The removal of one surface atom as SiI4(g) on Si(110):H (one H per top Si atom) after 9.6 nm⁻² of the H is displaced by I (1.25 nm² cell) was studied in rev-vdW-DF2//r2SCAN+rVV10 (remark: not checked against measurements; a rebuilt layer, which a real surface needn't reach; an upper bound), where its removal energy (at the easiest site found, with any ligands taken from the surface) equals 2.79 eV.
Within HSE06//r2SCAN+rVV10, the removal of one surface atom as H2O(g) on bare SrO-terminated tetragonal SrTiO3(001) after adsorption of 5.0 HBr per nm² (1.21 nm² cell) (remark: not checked against measurements; a rebuilt layer, which a real surface needn't reach; an upper bound) is found to have a removal energy (at the easiest site found, with any ligands taken from the surface) of 1.64 eV.
Within HSE06//r2SCAN+rVV10, the removal of one surface atom as TiF4(g) on bare anatase TiO2(001) after fluorine-for-oxygen substitution (5.5 O nm⁻² replaced, F:O exchange ratio 2:1) (1.28 nm² cell) (remark: not checked against measurements; an upper bound; the starting surface has a lower form) is found to have a removal energy (at the easiest site found, with any ligands taken from the surface) of 2.62 eV.